Calculated properties

Compound & Space group & System & Theory & Remark & Result \\
\hline
interstitial H in a non-crystalline In-Ga-Zn mixed oxide (In:Ga:Zn = 4:1:1 by moles of metal) & - & - & HSE06 (relaxed in HSE06) & a learned potential made the glass; not checked against measurements; some of its traps are shallow in r2SCAN, and may ionise in a larger cell & s.d. over sites of ΔE(hydride → OH next to two trapped electrons) for q = -1 0.43 eV \\
P(OEt)3 adsorbed on hydroxylated α-Al2O3(0001), with 15.3 bridging OH per nm² & - & coverage 0.73 per nm², intact & ωB97M-V//r2SCAN+rVV10 & not checked against measurements & electronic adsorption energy ΔE_ads, exothermic negative -1.09 eV \\
an isolated pair of neutral Ne and Ba atoms & - & lowest electronic state found, head-on collision, by centre-of-mass energy & scalar-relativistic PBE0 & not checked against measurements; the basis may hold a barely bound electron too tightly & classical turning point at 3000 eV 0.3398 Å \\
amorphous SiO2 surface bearing 4.1 OH per square nanometre & - & etch step (*O)3Si(OH) + H2O(g) + H2O(g) → (*O)2Si(OH)2 + *OH + H2O(g) (H2O breaking the Si-O back bond, with a second H2O as the proton's relay), at a site where one Si atom starts bonded to O at 1.59, O at 1.61, O at 1.64, O at 1.65 Å, 1.45 nm² cell & rev-vdW-DF2//r2SCAN+rVV10 & not checked against measurements; one patch of a glass that a learned potential made; one site of one small amorphous model; the surface is metastable, as it has a lower form & initial-state coadsorption energy E_coads for both molecules (negative values indicate binding) -1.33 eV; ΔE (separated reactants → separated products) -0.93 eV; overall reaction energy at the most favorable site found, separated reactants to separated products -1.23 eV; reaction energy with products still adsorbed, relative to the separated reactants -1.60 eV \\
single W adatom on Ir(1 ML, pseudomorphic)/Ru(0001) & - & - & transition-state theory on RPBE with r2SCAN+rVV10's prefactor & not checked against measurements; the added element's arrangement is assumed & rate constant k_hop(25 °C) per path, easiest direction 11 s⁻¹; rate constant k_hop(100 °C) per path, easiest direction 2300 s⁻¹; rate constant k_hop(250 °C) per path, easiest direction 940000 s⁻¹; rate constant k_hop(400 °C) per path, easiest direction 2.7e+07 s⁻¹ \\
nitrided SiO2 layer on (110)-oriented Si & - & Si atom (bonded to 1 O at 1.64 Å and 3 Si at 2.33 to 2.36 Å; 1.1 Å into the Si from the interface) in a stack & PBEsol ΔSCF on HSE06 geometries & atoms' shifts narrowly missed their lab check; one small model of the interface; the frozen core made Si's shifts 12% too large in test molecules & Si 2p chemical shift from the average binding energy in the bulk-like region of the elemental Si 0.74 eV; Si 2p binding-energy shift in the initial-state approximation, referenced to the mean line inside the silicon 0.33 eV; Si 2p final-state shift vs. the mean BE inside the Si layer 0.41 eV \\
TiSi2 & Cmcm & jump of one host Ti atom into a neighboring Ti vacancy, 3.57 Å jump with fractional vector 0, 0, 1 & PBEsol + a wind-force scattering model & the same calculation in r2SCAN missed its lab check; its sign is often wrong in transition metals & K (= Z*w·ρ, j ∥ jump direction, negative along the electron flow) -398 μΩ·cm \\
an O vacancy with added H near the interface of amorphous SiO2 on amorphous InGaZnO4 & - & 1.6 Å into the amorphous SiO2 from interface 1 & HISS & one site in one model; the passivant doesn't stay bonded at the defect; an unsure charge correction; not checked against measurements & energy released on binding a free H atom, with the Fermi level at the valence-band maximum of amorphous InGaZnO4 5.29 eV; E_bind of H (isolated-atom reference, positive = stable against loss of the atom), EF at mid-gap of amorphous InGaZnO4 3.52 eV \\
an interstitial O2 molecule in amorphous In-Zn oxide (In:Zn = 1:5) & - & at a site beside a void where it rests at charge 0 as a triplet O2 molecule, with O bonded to In at 2.62 Å, and O bonded to Zn at 2.44 Å & HISS & a learned potential made the glass; not checked against measurements, and a related check on crystals missed; one site in one model; includes a lasting rearrangement of the glass & correlation energy U including structural relaxation 1.08 eV \\
neutral Sc atom interacting with a neutral Ag atom in vacuum & - & lowest electronic state found, classical scattering by the repulsive part of the potential, by centre-of-mass energy & scalar-relativistic r2SCAN & not checked against measurements & momentum-transfer cross section at 100 eV 4.03 Å²; momentum-transfer cross section at 300 eV 2.48 Å²; momentum-transfer cross section at 1000 eV 1.37 Å²; momentum-transfer cross section at 3000 eV 0.697 Å² \\
H-terminated Si(001)-(2×1) & - & band of the wag of SiH2 bonded to two Si (2 modes per cell) at the reacting site before the step H* + H* → H2(g) (with both atoms from the first of two neighbouring top atoms that aren't dimerised (SiH-H and SiH-H); each site atom also has an outer H), 2.4 nm² cell & rev-vdW-DF2 & - & intensity-weighted ⟨ν̃_harm⟩ 635 cm^-1 \\
BBr2(ads) → BBr(ads) + Br(ads) on the Mo(321) surface & - & - & r2SCAN+rVV10//rev-vdW-DF2 & not checked against measurements & energy of reaction with all species adsorbed separately -2.11 eV \\
orthorhombic HfO2(100)/amorphous Al2O3 stack & - & model's 20 Al atoms bonded to five O in the amorphous Al2O3 in a stack & PBEsol on HSE06 geometries & atoms' shifts narrowly missed their lab check; one small model of the interface; the frozen core made Al's shifts 12% off in test molecules & average initial-state Al 2p core-level shift relative to the mean binding energy inside the amorphous Al2O3 0.09 eV; lowest initial-state Al 2p BE shift with respect to the average line position inside the a-Al2O3 -0.27 eV; maximum Al 2p binding-energy shift in the initial-state approximation, referenced to the mean in the amorphous Al2O3 interior 0.61 eV \\
Ti_4 on monolayer h-BN & - & lowest form found, unreacted with the surface & HSE06+D3(BJ)//r2SCAN+rVV10 & the same calculation in r2SCAN+rVV10 missed its lab check & Eb = [n E_adatom/slab − E_cluster/slab − (n − 1) E_slab]/n 1.41 eV; Eb/n relative to isolated gas-phase atoms (positive = bound) 2.08 eV; energy to split into supported clusters of 2 and 2 atoms 3.67 eV \\
MoF7⁻ (aq) & - & capped octahedral, singlet & ωB97M-V/SMD//B3LYP-D4 with no outer waters & - & lowest Mo–F bond order (Wiberg) 0.66; greatest Wiberg index W(Mo–F) 0.73 \\
GaCl3 adsorbed on β-Si3N4(0001) with 6.0 NH2 and 6.0 NH per nm² & - & coverage 0.67 per nm², intact & rev-vdW-DF2//r2SCAN+rVV10 & not checked against measurements; counts from the monomer, though the vapour can be largely dimers & electronic adsorption energy ΔE_ads, exothermic negative -1.85 eV \\
the gas-phase dissociation ZnMe → Zn + CH3 & - & - & ωB97M-V//ωB97X-D3(BJ) & not checked against measurements & bond dissociation energy at 0 K 0.65 eV \\
bare TiN(100) & - & bis(tert-butylimido)bis(dimethylamido)molybdenum adsorbed on a full inhibitor layer of butylphosphonic acid (bound by BuPO3H2 → PC4H10O3* + ½ H2; 5.6 per nm²), less one molecule per cell,, 1.78 nm² cell & r2SCAN+rVV10 & - & shortest H(molecule)–H(inhibitor) distance 2.30 Å; precursor Mo height relative to the top of the undisturbed layer (highest heavy atom) 3.5 Å; net Bader charge on the adsorbed molecule 0.01 e \\
reaction Cu(dmap)2* → Cu(CH3N(CH3)CH2CH(CH2)O)(dmap)* + H* on Al-terminated θ-CuAl2(001) precovered with 1.1 dmap per nm² & - & 1.83 nm² cell, dmap: 1-dimethylamino-2-propoxide & rev-vdW-DF2 & this method missed its lab check on clean surfaces' barriers; the surface itself rearranges; it binds differently on the clean surface & change in transition-state energy from the clean surface, with both energies relative to the gas 0.45 eV \\
a-TiO2 slab with 4.1 surface OH per nm² & - & reaction Ru(tmm)(CO)3 → Ru(tmm)(CO)2* + CO (Ru(tmm)(CO)3 = tricarbonyl(trimethylenemethane)ruthenium) at a full inhibitor layer of bis(dimethylamino)dimethylsilane (bound by SiMe2(NMe2)2 + H* → SiC4H12N* + C2H7N; 2.0 per nm²), less one molecule per cell,, 1.46 nm² cell, gas at 10 Pa & transition-state theory on HSE06-D3(BJ)//r2SCAN+rVV10 & not checked against measurements; one patch of a glass that a learned potential made; with estimated vibrations & base-10 logarithm of the unimolecular rate constant from the adsorbed state in s⁻¹ at 250 °C -3.9 \\
the gas-phase ion-pair formation e⁻ + ZnMeBr → ZnMe⁺ + Br⁻ + e⁻ & - & - & r2SCAN-D4//ωB97X-D3(BJ) & not checked against measurements & thermochemical reaction threshold ΔE(0 K) 8.25 eV \\
wurtzite AlN with 12.5% Mg and 12.5% Zr on the cation sublattice & - & stress-free, one quasi-random Al36Mg6Zr6N48 cell, uniform polarization reversal through the layered hexagonal structure & LDA & not checked against measurements & transition-state energy for polarization switching, relative to the initial polar state 87.9 meV per formula unit; energy of the switched state referenced to the as-built state, dopants staying on the same sites -6.7 meV per formula unit; spontaneous polarization Ps (half the switched charge along c) 117.1 μC/cm² \\
elementary step CHNC(CH3)NCH* → CHNC(CH3)NC* + H* at the Al/Co-terminated (110) surface of CoAl & - & - & r2SCAN+rVV10//rev-vdW-DF2 & not checked against measurements; the slab's lower magnetic state isn't used & energy of reaction with all species adsorbed separately -0.47 eV \\
gas-phase dissociative electron attachment e⁻ + AlH2(nBu) → AlH(nBu)⁻ + H & - & - & B2GP-PLYP-D3(BJ)//ωB97X-D3(BJ) & not checked against measurements & thermochemical reaction threshold ΔE(0 K) 2.66 eV \\
amorphous InGaZnO4 of low density (4.75 g/cm³) & - & Ga atom (bonded to 4 O at 1.83 to 1.87 Å), defect-free, quenched sample 8 & LAK on r2SCAN geometries & such values missed their lab check; a learned potential made the glass & ⁷¹Ga C_Q 23.5 MHz \\
[Cr(HO2)(H2O)5]²⁺ dissolved in water & - & octahedral, quartet, ligand bound by 1 O, protonated at O; ligand, in any protonation state: peroxide & B3LYP-D4/C-PCM with 12 explicit outer waters & - & avg. d(Cr–O_ligand) 1.908 Å; average Cr–O distance to the coordinated water molecules 2.024 Å; number of solute–H···OH₂ hydrogen bonds to the outer waters 10; number of hydrogen bonds accepted from outer-sphere water molecules 2 \\
gaseous BMe3(AsH3) & - & name: (arsine)trimethylboron & ωB97M-V//ωB97X-D3(BJ) & - & As 4p character of the excess-electron orbital in the fragmented anion 65 %; H 1s character of the excess-electron orbital in the fragmented anion 16 %; B 2p character of the excess-electron orbital in the fragmented anion 11 %; root-mean-square radius of the orbital occupied by the excess electron in the dissociated anion 2.3 Å \\
V3P & P4_2/n & - & rev-vdW-DF2 & not checked against measurements & ΔHf(298 K) from V(s) and P(s, black), harmonic approximation -0.667 eV per atom \\
antipolar o-HfO2 (100) film (Pbca, freestanding, 6 cation layers thick) & - & indexed on a 10.0 × 5.2 × 5.0 Å cell, with 3 H2O taken up on each face per 26 Å² cell & HSE06 on r2SCAN+rVV10 geometries & not checked against measurements; some molecules are loosely bound and turn easily; sensitive to the arrangement of H; the k-mesh can miss a band edge & χ (bulk CBM, two-surface average) 2.62 eV \\
one titanium atom on free-standing monolayer 1H-WS2 with a vacancy of one tungsten and three of its sulfur neighbours (cut from the upper face) & - & - & r2SCAN+rVV10 & not checked against measurements; leaving the opening costs more & penetration barrier from above, relative to the landing site 0.03 eV; through-sheet diffusion barrier from below, starting at the landing site 0.08 eV; barrier to cross the sheet from its most stable binding site 0.12 eV \\
SiH2Br(ads) on TaSi2(10-12) with Si termination & - & - & r2SCAN+rVV10//rev-vdW-DF2 & the same calculation in rev-vdW-DF2 missed its lab check & formation energy (gas-phase references: SiH4, HBr, H2) -1.92 eV \\
pre-reaction complex of the gas-phase ligand exchange TaF5 + Al(CH3)2Cl → TaClF4 + Al(CH3)2F & - & singlet & PW6B95-D3(BJ)//ωB97X-D3(BJ) & not checked against measurements & relative enthalpy ΔH at 298 K (isolated reactants taken as zero) -97.2 kJ/mol \\